Relaxed structures from a DFT study of an ordered monolayer of the sulfonic acid C12H26O3S (R-SO3H → RSO3* + H*, R = dodecyl, H* on a surface anion) on bare tetragonal SrTiO3(001), SrO-ended

They can include metastable forms, forms that only their symmetry keeps from distorting, and reference structures, such as a clean host or a free molecule. Many lattices were held, and may come from another functional. Learned potentials proposed many of the starting structures, and made any amorphous part.

A slab (36 C, 78 H, 37 O, 3 S, 12 Sr and 8 Ti atoms), relaxed in rev-vdW-DF2 with the first 20 atoms held:
174
Lattice="5.5023 0 0 0 11.0046 0 0 0 48" pbc="T T F"
O 5.495 0.001 1
O 2.754 2.752 1
O 5.495 5.503 1
O 2.754 8.255 1
Sr 2.751 0.003 1.193
Sr 5.499 2.754 1.193
Sr 2.751 5.505 1.193
Sr 5.499 8.256 1.193
Ti 5.501 0.002 2.918
Ti 2.749 2.753 2.918
Ti 5.501 5.505 2.918
Ti 2.749 8.256 2.918
O 4.061 1.313 2.957
O 1.31 1.441 2.95
O 4.188 4.064 2.958
O 1.437 4.192 2.951
O 4.061 6.816 2.957
O 1.31 6.943 2.95
O 4.188 9.567 2.958
O 1.437 9.694 2.951
O 2.765 2.705 4.878
Sr 2.757 0.014 5.013
Sr 5.483 2.734 4.969
Sr 2.706 5.474 4.971
O 0 5.64 4.952
O 2.808 8.223 5.021
Sr 5.484 8.249 5.012
O 5.475 10.983 4.966
O 1.236 4.024 6.789
O 3.99 4.302 6.771
Ti 5.499 0.014 6.876
O 1.534 1.207 6.907
O 4.323 1.516 6.938
Ti 2.737 2.725 6.94
Ti 5.468 5.453 6.863
Ti 2.723 8.25 6.942
O 1.24 9.487 6.889
O 1.524 6.767 7.055
O 4.027 9.784 7.056
O 4.269 7.023 7.161
O 2.77 2.843 8.721
O 0.063 5.144 8.889
Sr 2.724 5.356 8.947
Sr 5.492 8.354 8.931
O 0.237 0.101 9.029
O 2.632 8.557 9.027
Sr 0.014 2.687 9.101
Sr 2.764 0.173 9.235
H 5.253 5.681 9.66
H 2.627 8.076 9.884
H 5.383 10.836 9.914
O 1.684 6.737 10.839
O 4.789 6.727 10.905
O 4.501 9.7 10.884
O 3.999 1.854 11.039
O 1.574 2.167 11.033
O 3.127 4.13 11.122
S 2.868 2.731 11.478
S 0.515 6.296 11.663
O 2.486 10.569 11.892
O 0.5 4.883 11.987
S 3.73 9.826 12.178
H 4.829 0.804 12.831
H 0.865 8.237 12.907
O 3.497 8.566 12.855
H 0.357 10.381 12.915
C 0.602 7.205 13.189
C 4.868 10.773 13.198
C 2.763 2.696 13.264
H 2.634 1.635 13.532
H 1.816 3.229 13.458
H 4.02 4.409 13.599
H 5.083 7.2 13.596
H 4.883 2.88 13.674
H 2.609 6.555 13.662
C 3.937 3.371 13.963
C 1.629 6.63 14.16
H 1.326 5.614 14.466
C 4.65 10.64 14.7
H 3.699 0.109 15.008
H 1.919 8.583 15.02
H 4.571 9.571 14.966
H 1.262 10.813 15.089
H 0.394 1.343 15.187
C 0.322 0.27 15.45
C 1.73 7.554 15.378
C 3.782 3.357 15.486
H 3.682 2.315 15.848
H 2.84 3.868 15.766
H 3.805 7.187 15.844
H 0.399 3.557 15.868
H 5.018 5.088 15.872
H 0.753 7.577 15.904
C 4.955 4.032 16.197
C 2.828 7.172 16.367
H 2.679 6.133 16.717
C 0.244 0.125 16.968
H 3.007 9.155 17.211
H 0.211 10.055 17.235
H 2.368 0.354 17.298
H 4.798 0.565 17.337
H 1.457 1.864 17.392
C 2.88 8.115 17.571
C 1.423 0.794 17.674
C 4.874 3.977 17.723
H 4.792 2.923 18.052
H 1.502 4.142 18.065
H 3.942 4.472 18.06
H 0.646 5.689 18.081
H 4.969 7.831 18.055
H 1.903 8.092 18.094
C 0.57 4.634 18.409
C 3.989 7.79 18.57
H 3.873 6.747 18.923
C 1.386 0.674 19.196
H 4.125 9.776 19.419
H 3.507 0.963 19.497
H 1.384 10.609 19.483
H 0.432 1.095 19.574
H 2.559 2.45 19.58
C 4.012 8.733 19.774
C 2.555 1.383 19.877
C 0.509 4.583 19.935
H 0.43 3.529 20.266
H 2.641 4.745 20.271
H 5.082 5.078 20.281
H 1.788 6.295 20.285
H 0.598 8.462 20.267
H 3.031 8.69 20.288
C 1.711 5.24 20.615
C 5.118 8.416 20.779
H 5.006 7.373 21.13
C 2.534 1.281 21.401
H 5.252 10.401 21.628
H 2.546 0.214 21.697
H 4.652 1.594 21.681
H 1.578 1.694 21.781
H 3.692 3.072 21.758
C 5.133 9.359 21.982
C 3.7 2.009 22.066
C 1.646 5.19 22.141
H 1.56 4.136 22.469
H 3.776 5.341 22.495
H 0.717 5.688 22.482
H 2.93 6.895 22.508
H 1.713 9.073 22.491
H 4.146 9.32 22.487
C 2.845 5.839 22.832
C 0.727 9.04 22.997
H 0.605 8 23.355
C 3.697 1.921 23.591
H 0.89 0.022 23.825
H 0.32 2.213 23.829
H 3.701 0.858 23.899
H 4.88 3.699 23.917
H 2.754 2.349 23.985
C 4.885 2.64 24.231
C 0.743 9.994 24.191
C 2.767 5.783 24.359
H 2.655 4.73 24.678
H 1.848 6.301 24.692
H 5.253 9.982 24.68
H 4.908 5.874 24.768
H 4.105 7.461 24.752
H 2.822 9.66 24.756
C 3.982 6.405 25.045
C 1.821 9.656 25.219
H 1.66 8.653 25.648
C 4.896 2.552 25.755
H 1.835 10.381 26.049
H 4.94 1.502 26.09
H 3.894 6.371 26.143
H 3.984 3 26.185
H 0.261 3.08 26.185

A slab (36 C, 78 H, 37 O, 3 S, 12 Sr and 8 Ti atoms), relaxed in rev-vdW-DF2 with the first 20 atoms held:
174
Lattice="5.5023 0 0 0 11.0046 0 0 0 48" pbc="T T F"
O 5.495 0.001 1
O 2.754 2.752 1
O 5.495 5.503 1
O 2.754 8.255 1
Sr 2.751 0.003 1.193
Sr 5.499 2.754 1.193
Sr 2.751 5.505 1.193
Sr 5.499 8.256 1.193
Ti 5.501 0.002 2.918
Ti 2.749 2.753 2.918
Ti 5.501 5.505 2.918
Ti 2.749 8.256 2.918
O 4.061 1.313 2.957
O 1.31 1.441 2.95
O 4.188 4.064 2.958
O 1.437 4.192 2.951
O 4.061 6.816 2.957
O 1.31 6.943 2.95
O 4.188 9.567 2.958
O 1.437 9.694 2.951
O 2.78 2.68 4.876
O 5.499 5.665 4.937
Sr 2.759 0.032 5.023
Sr 5.481 2.717 4.965
Sr 2.739 5.472 4.974
O 2.774 8.217 5.029
Sr 5.488 8.256 5.007
O 5.471 10.994 4.976
O 1.256 4.025 6.69
O 4.018 4.291 6.77
Ti 0.038 5.446 6.839
Ti 0.015 0.01 6.883
O 1.514 1.216 6.932
Ti 2.768 2.756 6.949
Ti 2.753 8.254 6.943
O 1.205 9.477 6.906
O 4.298 1.508 6.978
O 3.987 9.792 7.045
O 1.496 6.75 7.12
O 4.24 7.04 7.131
O 2.706 2.909 8.726
O 5.444 5.096 8.84
Sr 5.497 8.351 8.933
O 0.204 0.076 9.046
Sr 2.933 5.42 9.035
O 2.603 8.568 9.049
Sr 0.029 2.668 9.084
Sr 2.757 0.185 9.208
H 0.401 5.659 9.5
H 2.732 8.138 9.919
H 5.375 10.816 9.941
O 1.24 6.655 10.642
O 4.374 6.746 10.932
O 4.477 9.673 10.928
O 3.926 1.972 11.047
O 1.482 2.082 11.029
O 2.826 4.164 11.198
S 2.724 2.736 11.501
S 0.115 6.256 11.589
O 2.458 10.624 11.847
O 0.117 4.845 11.911
S 3.671 9.858 12.192
H 4.779 0.833 12.84
H 0.684 8.188 12.767
O 3.367 8.63 12.903
H 0.299 10.403 12.944
C 0.395 7.174 13.088
C 4.81 10.803 13.216
C 2.622 2.647 13.286
H 2.547 1.576 13.533
H 1.65 3.128 13.498
H 2.422 6.536 13.503
H 3.804 4.408 13.63
H 4.908 7.233 13.565
H 4.731 2.917 13.686
C 3.768 3.366 13.987
C 1.45 6.584 14.019
H 1.165 5.559 14.31
C 4.58 10.681 14.719
H 1.684 8.535 14.9
H 3.627 0.152 15.015
H 4.496 9.613 14.991
H 1.186 10.839 15.143
H 0.332 1.38 15.192
C 1.537 7.496 15.249
C 0.245 0.314 15.477
C 3.633 3.343 15.511
H 3.628 7.215 15.711
H 2.68 3.826 15.805
H 4.84 5.105 15.849
H 0.565 7.477 15.783
H 3.57 2.3 15.876
H 0.247 3.59 15.879
C 4.797 4.056 16.2
C 2.653 7.162 16.235
H 2.545 6.121 16.596
C 0.141 0.206 16.997
H 2.747 9.16 17.052
H 4.692 0.659 17.339
H 0.099 10.144 17.292
H 2.26 0.424 17.37
H 1.365 1.947 17.377
C 2.66 8.121 17.427
C 1.312 0.89 17.704
C 4.718 4.037 17.726
H 4.754 7.931 17.938
H 1.679 8.067 17.942
H 0.449 5.788 18.034
H 4.665 2.99 18.082
H 1.339 4.26 18.075
H 3.773 4.515 18.051
C 0.395 4.743 18.396
C 3.77 7.86 18.443
H 3.691 6.82 18.816
C 1.239 0.841 19.229
H 3.815 9.866 19.254
H 3.357 1.12 19.569
H 0.282 1.289 19.565
H 2.426 2.62 19.558
C 3.739 8.826 19.628
H 1.219 10.79 19.566
C 2.401 1.569 19.904
C 0.319 4.739 19.922
H 0.329 8.647 20.148
H 2.755 8.753 20.132
H 4.877 5.222 20.242
H 1.556 6.489 20.232
H 0.26 3.694 20.285
H 2.442 4.958 20.278
C 1.498 5.444 20.594
C 4.846 8.575 20.651
H 4.771 7.536 21.025
C 2.341 1.539 21.43
H 4.898 10.581 21.459
H 4.458 1.835 21.742
H 3.516 3.327 21.749
H 2.327 0.487 21.775
H 1.384 1.984 21.768
C 4.812 9.542 21.833
C 3.504 2.275 22.092
C 1.411 5.436 22.119
H 3.823 9.478 22.33
H 0.47 5.93 22.433
H 1.397 9.339 22.366
H 1.335 4.39 22.475
H 3.533 5.627 22.496
H 2.666 7.168 22.461
C 2.591 6.119 22.809
C 0.408 9.284 22.865
H 0.317 8.249 23.245
C 3.469 2.237 23.62
H 0.502 0.287 23.65
H 0.089 2.527 23.887
H 4.653 4.018 23.929
H 3.457 1.185 23.961
H 2.521 2.684 23.98
C 0.382 10.264 24.038
C 4.649 2.965 24.264
C 2.495 6.098 24.336
H 4.888 10.231 24.517
H 1.565 6.61 24.646
H 2.464 10 24.63
H 2.394 5.051 24.679
H 3.8 7.805 24.708
H 4.631 6.233 24.765
C 3.693 6.754 25.022
C 1.459 9.981 25.084
H 1.321 8.985 25.538
C 4.636 2.907 25.79
H 1.445 10.728 25.894
H 4.677 1.863 26.145
H 3.593 6.74 26.119
H 3.716 3.36 26.197
H 5.494 3.445 26.225

A slab (36 C, 78 H, 37 O, 3 S, 12 Sr and 8 Ti atoms), relaxed in rev-vdW-DF2 with the first 20 atoms held:
174
Lattice="5.5023 0 0 0 11.0046 0 0 0 48" pbc="T T F"
O 5.495 0.001 1
O 2.754 2.752 1
O 5.495 5.503 1
O 2.754 8.255 1
Sr 2.751 0.003 1.193
Sr 5.499 2.754 1.193
Sr 2.751 5.505 1.193
Sr 5.499 8.256 1.193
Ti 5.501 0.002 2.918
Ti 2.749 2.753 2.918
Ti 5.501 5.505 2.918
Ti 2.749 8.256 2.918
O 4.061 1.313 2.957
O 1.31 1.441 2.95
O 4.188 4.064 2.958
O 1.437 4.192 2.951
O 4.061 6.816 2.957
O 1.31 6.943 2.95
O 4.188 9.567 2.958
O 1.437 9.694 2.951
O 2.781 2.672 4.874
O 0.027 5.666 4.936
Sr 2.745 0.034 5.019
Sr 5.471 2.728 4.97
Sr 2.722 5.48 4.971
O 2.752 8.212 5.031
Sr 5.473 8.268 5.018
O 5.494 10.981 4.979
O 1.271 4.027 6.699
O 4.026 4.291 6.749
Ti 5.501 5.468 6.838
Ti 5.482 0.022 6.883
O 1.52 1.209 6.949
O 4.303 1.5 6.949
Ti 2.723 2.773 6.945
Ti 2.72 8.247 6.946
O 1.219 9.475 6.957
O 3.993 9.781 7.016
O 1.538 6.74 7.149
O 4.289 7.038 7.094
O 2.785 2.879 8.728
O 5.442 5.087 8.827
Sr 2.927 5.422 9.031
Sr 5.447 8.373 8.979
O 0.102 0.068 9.069
Sr 2.722 0.182 9.101
O 2.769 8.537 9.058
Sr 5.456 2.665 9.151
H 0.399 5.669 9.47
H 2.632 8.111 9.93
H 5.39 10.818 10.004
O 1.238 6.648 10.623
O 4.374 6.709 10.927
O 1.469 2.061 11.033
O 3.903 1.955 11.14
O 2.814 4.153 11.164
O 4.759 9.62 11.184
S 2.694 2.738 11.519
O 2.455 10.372 11.498
S 0.118 6.215 11.569
O 0.126 4.792 11.846
S 3.62 9.74 12.153
H 0.716 8.097 12.791
O 3.278 8.505 12.835
H 4.51 0.771 12.902
C 0.417 7.083 13.094
C 2.52 2.754 13.301
H 1.612 3.364 13.447
H 2.413 6.31 13.397
C 4.199 10.858 13.42
H 2.296 1.72 13.603
H 4.933 7.142 13.58
H 4.647 2.821 13.683
H 3.861 4.391 13.69
H 0.722 10.159 13.698
H 3.301 0.057 14.027
C 3.732 3.344 14.013
C 1.482 6.428 13.975
H 1.145 5.423 14.284
C 5.304 10.288 14.297
H 5.007 9.294 14.673
H 1.97 8.331 14.842
H 0.355 1.215 15.101
C 1.733 7.316 15.201
C 0.055 0.219 15.477
C 3.616 3.274 15.537
H 3.779 6.691 15.507
H 0.798 7.398 15.792
H 3.451 2.227 15.855
H 0.249 3.272 15.872
H 2.724 3.838 15.868
H 5.018 4.876 15.917
H 4.604 0.375 16.021
H 2.072 10.591 15.956
C 2.868 6.852 16.116
C 4.863 3.826 16.231
C 1.098 10.722 16.468
H 2.619 5.874 16.568
H 3.473 8.824 16.765
H 0.81 9.717 16.831
C 3.175 7.863 17.227
H 1.513 1.675 17.273
C 1.262 0.666 17.65
H 5.192 7.21 17.665
C 4.817 3.766 17.758
H 2.243 8.077 17.787
H 3.296 0.13 18.142
H 4.652 2.72 18.084
H 1.457 3.714 18.064
H 3.944 4.34 18.122
H 0.77 5.339 18.051
H 0.287 0.77 18.169
C 4.256 7.424 18.216
C 0.589 4.308 18.41
C 2.32 0.231 18.656
H 3.955 6.471 18.691
H 4.833 9.419 18.835
H 2.075 10.226 19.038
C 4.537 8.461 19.306
H 2.675 2.212 19.431
C 2.462 1.201 19.825
H 1.06 7.856 19.774
C 0.557 4.312 19.938
H 3.597 8.673 19.852
H 2.699 4.249 20.244
H 2.03 5.881 20.174
H 4.521 0.738 20.287
H 0.381 3.283 20.307
H 5.193 4.909 20.283
C 0.109 8.041 20.31
H 1.492 1.28 20.356
C 1.838 4.864 20.567
C 3.551 0.808 20.818
H 5.325 7.076 20.77
H 0.606 10.046 20.96
H 3.345 10.796 21.204
C 0.339 9.073 21.415
H 3.899 2.792 21.594
H 2.374 8.514 21.9
C 3.685 1.781 21.987
H 4.888 9.244 21.951
C 1.797 4.914 22.094
H 3.294 6.465 22.312
H 3.933 4.825 22.427
H 0.936 5.533 22.414
C 1.414 8.68 22.429
H 0.238 1.319 22.456
H 2.712 1.858 22.512
H 1.601 3.898 22.488
C 3.078 5.46 22.724
H 1.148 7.711 22.891
C 4.769 1.384 22.985
H 1.853 10.698 23.056
H 4.563 0.366 23.363
C 1.614 9.727 23.525
H 5.109 3.359 23.774
H 3.668 9.191 24.034
H 0.658 9.879 24.058
C 4.902 2.347 24.163
C 3.019 5.545 24.25
H 2.18 6.203 24.542
H 4.595 7.04 24.46
C 2.701 9.367 24.536
H 1.476 1.893 24.659
H 3.931 2.414 24.689
H 2.777 4.547 24.66
H 5.155 5.368 24.671
C 4.319 6.056 24.873
H 2.445 8.449 25.089
C 0.492 1.949 25.155
H 2.849 10.174 25.273
H 0.289 0.96 25.598
H 0.575 2.677 25.978
H 4.233 6.165 25.966

A slab (12 C, 26 H, 17 O, 1 S, 6 Sr and 4 Ti atoms), relaxed in rev-vdW-DF2 with the first 10 atoms held:
66
Lattice="5.5023 0 0 0 5.5023 0 0 0 48" pbc="T T F"
O 5.495 0.001 1
O 2.754 2.752 1
Sr 2.751 0.003 1.193
Sr 5.499 2.754 1.193
Ti 5.501 0.002 2.918
Ti 2.749 2.753 2.918
O 4.061 1.313 2.957
O 1.31 1.441 2.95
O 4.188 4.064 2.958
O 1.437 4.192 2.951
O 5.495 5.448 4.931
Sr 0.002 2.751 4.973
O 2.736 2.835 4.962
Sr 2.759 5.483 4.978
O 1.562 1.224 6.84
Ti 2.71 2.706 6.837
O 4.259 1.56 6.854
Ti 5.454 5.492 7.014
O 1.227 3.938 7.064
O 3.943 4.262 7.074
O 0.06 0.238 8.791
Sr 5.395 2.705 8.907
Sr 2.639 5.419 8.975
O 2.815 2.444 9.117
H 2.565 2.81 9.991
O 1.101 3.992 10.816
O 4.225 4.568 10.901
S 0.053 4.803 11.521
O 0.441 0.702 11.668
H 4.417 2.31 12.452
H 3.341 3.534 13.153
C 5.428 4.08 13.174
C 4.319 3.036 13.276
H 0.919 3.646 13.376
H 3.201 0.6 13.876
H 5.268 4.924 13.863
C 4.37 2.277 14.601
H 5.337 1.738 14.668
H 2.257 1.821 14.725
C 3.222 1.278 14.752
H 2.145 4.276 15.365
H 4.355 2.986 15.452
C 3.313 0.464 16.044
H 4.279 5.422 16.065
H 1.205 0.005 16.218
C 2.173 4.967 16.23
H 3.341 1.155 16.909
H 1.092 2.476 16.861
H 3.249 3.61 17.526
C 2.286 4.158 17.522
C 1.142 3.165 17.727
H 0.179 3.714 17.731
H 0.043 0.689 18.363
H 2.329 4.851 18.384
H 2.222 1.791 19
C 1.267 2.352 19.015
C 0.112 1.373 19.231
H 4.659 1.933 19.253
H 1.332 3.04 19.88
H 4.483 4.392 19.871
C 0.242 0.551 20.514
H 1.193 5.489 20.487
C 4.579 5.085 20.723
H 3.625 0.129 20.815
H 0.319 1.237 21.379
H 4.709 4.481 21.635

A slab (12 C, 26 H, 17 O, 1 S, 6 Sr and 4 Ti atoms), relaxed in rev-vdW-DF2 with the first 10 atoms held:
66
Lattice="5.5023 0 0 0 5.5023 0 0 0 48" pbc="T T F"
O 5.495 0.001 1
O 2.754 2.752 1
Sr 2.751 0.003 1.193
Sr 5.499 2.754 1.193
Ti 5.501 0.002 2.918
Ti 2.749 2.753 2.918
O 4.061 1.313 2.957
O 1.31 1.441 2.95
O 4.188 4.064 2.958
O 1.437 4.192 2.951
O 0.042 0.021 4.931
Sr 2.741 0.01 4.976
O 2.706 2.719 4.955
Sr 5.495 2.757 4.975
Ti 2.748 2.763 6.837
O 4.029 4.197 6.847
O 4.2 1.474 6.919
O 1.306 4.028 6.95
Ti 5.497 0.003 7.015
O 1.476 1.314 7.032
Sr 5.466 2.76 8.843
O 5.421 5.429 8.849
Sr 2.779 5.496 8.854
O 2.965 2.886 9.015
H 2.464 2.712 9.856
O 1.142 2.308 10.943
O 2.589 0.375 11.26
H 5.427 5.408 11.793
S 1.735 1.366 11.972
C 0.344 0.472 12.642
H 5.107 1.234 12.942
O 2.427 2.075 13.026
H 4.744 3.567 13.375
H 1.589 4.42 13.502
C 0.745 5.065 13.802
C 5.066 4.192 14.23
H 4.195 4.832 14.472
H 1.088 0.185 14.648
H 3.934 1.768 14.94
H 0.777 2.679 15.191
C 5.388 3.294 15.427
C 4.217 2.388 15.809
H 3.326 3.013 16.018
H 0.168 3.925 16.293
H 3.049 5.468 16.452
H 5.381 0.857 16.811
C 4.487 1.482 17.01
C 3.297 0.579 17.34
H 2.405 1.21 17.528
H 4.737 2.1 17.894
H 2.063 3.676 17.954
H 4.404 4.516 18.345
C 3.523 5.159 18.538
C 2.31 4.28 18.849
H 1.428 4.925 19.032
H 3.779 0.264 19.429
H 1.066 1.863 19.419
H 3.388 2.702 19.867
C 2.505 3.346 20.043
C 1.285 2.466 20.32
H 0.4 3.112 20.477
H 2.738 3.944 20.946
H 2.338 0.879 21.382
C 1.466 1.54 21.522
H 0.583 0.9 21.68
H 1.634 2.118 22.446

A slab (12 C, 26 H, 17 O, 1 S, 6 Sr and 4 Ti atoms), relaxed in rev-vdW-DF2 with the first 10 atoms held:
66
Lattice="5.5023 0 0 0 5.5023 0 0 0 48" pbc="T T F"
O 5.495 0.001 1
O 2.754 2.752 1
Sr 2.751 0.003 1.193
Sr 5.499 2.754 1.193
Ti 5.501 0.002 2.918
Ti 2.749 2.753 2.918
O 4.061 1.313 2.957
O 1.31 1.441 2.95
O 4.188 4.064 2.958
O 1.437 4.192 2.951
O 2.789 2.762 4.93
O 5.432 0.004 4.963
Sr 0.004 2.751 4.986
Sr 2.769 5.497 4.97
Ti 0.038 0.036 6.836
O 1.538 1.169 6.844
O 1.171 3.979 6.896
Ti 2.764 2.8 7.006
O 4.33 1.533 7.051
O 3.975 4.324 7.053
O 2.55 2.671 8.779
Sr 2.816 0.123 8.933
Sr 0.06 2.831 8.999
O 0.275 5.485 9.152
H 5.403 0.123 10.045
O 3.648 4.077 10.843
O 4.066 1.67 10.967
O 1.783 2.52 11.424
S 3.224 2.795 11.47
H 5.074 4.5 12.676
C 3.608 3.024 13.215
H 0.272 3.056 13.417
C 4.925 3.757 13.477
H 2.755 3.623 13.576
H 3.551 2.026 13.682
H 0.674 0.601 14.127
C 4.901 4.498 14.817
H 3.972 5.101 14.868
H 1.529 4.852 15.041
C 0.59 5.438 15.01
H 1.68 2.445 15.604
H 4.846 3.783 15.66
C 0.476 0.779 16.28
H 5.023 1.341 16.254
H 2.589 1.212 16.49
C 1.628 1.765 16.476
H 2.709 4.263 17.11
H 0.41 0.111 17.16
H 0.539 3.143 17.739
C 1.499 2.588 17.758
H 3.605 3.021 17.992
C 2.645 3.575 17.975
H 3.734 0.554 18.619
H 1.434 1.904 18.626
H 1.555 4.95 19.24
C 2.51 4.39 19.262
H 4.619 4.81 19.507
C 3.663 5.369 19.485
H 4.783 2.357 20.142
H 2.44 3.703 20.127
H 2.577 1.247 20.743
C 3.528 0.685 20.77
C 4.691 1.653 20.986
H 0.145 1.11 21.07
H 3.451 5.497 21.631
H 4.562 2.248 21.905

A slab (24 C, 52 H, 48 O, 2 S, 18 Sr and 12 Ti atoms), relaxed in rev-vdW-DF2 with the first 30 atoms held:
156
Lattice="-5.5023 11.0046 0 -5.5023 -5.5023 0 0 0 48" pbc="T T F"
O -5.509 0.001 1
O -0.007 0.001 1
O -8.251 2.752 1
O -2.748 2.752 1
O -5.509 5.503 1
O -8.251 8.255 1
Sr -5.506 -2.748 1.193
Sr -8.254 0.002 1.193
Sr -2.751 0.002 1.193
Sr -5.506 2.754 1.193
Sr -8.254 5.505 1.193
Sr -5.506 8.256 1.193
Ti -2.753 -2.749 2.918
Ti -5.504 0.002 2.918
Ti -0.002 0.002 2.918
Ti -8.255 2.753 2.918
Ti -2.753 2.753 2.918
Ti -5.504 5.505 2.918
O -4.192 -4.062 2.95
O -6.817 -1.438 2.958
O -4.065 -1.311 2.951
O -6.943 1.313 2.957
O -1.441 1.313 2.957
O -4.192 1.441 2.95
O -6.817 4.064 2.958
O -9.568 4.192 2.951
O -4.065 4.192 2.951
O -6.943 6.816 2.957
O -4.192 6.943 2.95
O -6.817 9.567 2.958
O -5.519 0.04 4.908
O -2.739 2.731 4.91
O -8.176 8.244 4.948
Sr -5.519 -2.708 4.952
Sr -8.198 0.026 4.968
Sr -2.809 -0.036 4.969
O -0.05 -0.03 4.971
Sr -5.506 2.683 4.957
O -8.259 2.757 4.952
Sr -8.243 5.488 4.966
O -5.547 5.575 4.977
Sr -5.494 8.247 4.974
Ti -5.491 -5.491 6.824
O -4.277 -1.511 6.789
Ti -5.465 5.491 6.835
O -7.017 -1.215 6.865
O -3.967 1.21 6.913
Ti -2.741 2.727 6.927
O -9.779 4.005 6.94
O -4.313 3.992 6.854
O -9.481 6.693 6.884
Ti -2.78 -2.733 7.028
Ti -5.487 -0.033 6.975
O -6.722 1.532 6.954
O -1.185 1.515 6.992
Ti -8.2 2.753 7.046
O -7.011 4.305 6.98
O -3.995 6.723 6.996
O -1.488 -1.209 7.105
O -6.723 6.997 7.131
O -2.812 2.854 8.738
O -3.054 -2.681 8.832
Sr -8.216 5.586 8.814
Sr -5.408 8.304 8.792
Sr -5.578 -2.732 8.936
Sr -8.159 -0.1 8.88
O -5.455 -0.065 8.873
Sr -5.386 2.682 8.871
O -8.267 2.777 8.924
Sr -2.828 -0.014 8.954
O -5.259 5.265 9.144
O -10.725 5.603 9.142
H -0.141 -0.075 10.007
H -5.632 5.671 9.953
O -6.926 6.868 10.741
O -1.725 1.602 10.883
O -6.668 9.299 10.867
O -4.089 2.3 11.146
O -2.258 3.998 11.205
S -2.675 2.6 11.464
S -7.213 8.095 11.559
H -4.593 6.987 11.835
O -3.09 -2.792 11.994
H -9.758 3.149 12.372
H -5.432 -4.407 12.731
H -7.795 0.794 12.719
C -4.698 7.688 12.684
C -6.18 7.876 13.009
C -2.567 2.377 13.235
H -6.147 -2.131 13.337
H -2.997 1.381 13.429
H -7.464 2.389 13.427
H -6.594 6.988 13.514
C -7.942 1.41 13.627
H -3.258 3.135 13.641
H -6.358 8.759 13.646
H -5.513 0.038 13.713
H -8.689 5.638 13.664
C -5.782 -4.232 13.762
C -6.664 -2.98 13.817
C -3.934 7.112 13.879
H -0.879 0.384 14.05
H -4.387 6.138 14.149
H -4.033 -3.171 14.443
H -5.284 1.582 14.541
C -4.587 -4.091 14.705
C -5.738 0.579 14.653
H -6.516 4.703 14.658
C -9.12 5.733 14.681
H -3.36 -0.87 14.762
C -7.25 0.729 14.809
H -4.073 7.77 14.758
H -6.788 -2.696 14.878
H -9.67 4.791 14.874
H -7.703 -0.272 14.959
H -3.097 0.652 15.629
H -7.497 6.86 15.562
H -4.96 -3.952 15.741
C -3.584 -0.338 15.708
H -7.464 1.298 15.737
H -4.376 3.743 15.661
C -6.956 4.767 15.675
C -7.999 5.883 15.711
C -5.095 -0.149 15.835
H -7.454 3.793 15.848
H -6.675 9.287 15.843
H -5.573 -1.139 15.955
H -5.331 5.921 16.521
H -2.303 2.678 16.666
C -4.801 3.827 16.681
C -5.836 4.952 16.701
H -8.443 5.933 16.724
C -1.448 -1.224 16.796
H -1 -0.211 16.753
H -5.314 0.408 16.768
H -3.418 -2.113 16.934
C -2.969 -1.103 16.88
H -5.309 2.863 16.877
H -4.503 8.402 16.93
H -3.113 4.945 17.449
C -2.68 2.837 17.693
C -3.66 4.011 17.683
H -6.279 5.023 17.713
H -3.24 -0.597 17.829
H -9.846 4.397 17.876
C -4.81 8.9 17.866
H -3.225 1.912 17.96
H -6.772 7.988 17.989
C -6.332 9.002 17.958
H -6.427 -1.567 18.38
H -6.307 -3.328 18.605
C -7 -2.472 18.642
H -4.08 4.147 18.698
H -4.387 8.322 18.703
H -6.615 9.49 18.91
H -1.839 3.14 19.684
